Within rev-vdW-DF2//r²SCAN+rVV10, the reaction O-H* + Ru(chd)(CO)3 → O-Ru(CO)3(chd·H)* (Ru(chd)(CO)3 = tricarbonyl(1,3-cyclohexadiene)ruthenium) on methyl-functionalized amorphous SiO2 (model of SiOCH) with 2.8 Si-CH3/nm² and 1.4 OH/nm² (lateral cell area: 1.45 nm²) (remark: r2SCAN+rVV10 missed its lab check on barriers; one patch of a glass that a learned potential made; the slab may have a lower form) is found to have an activation barrier (from the adsorbed state) of 1.26 eV and a transition-state energy (relative to the separated reactants) of 0.66 eV.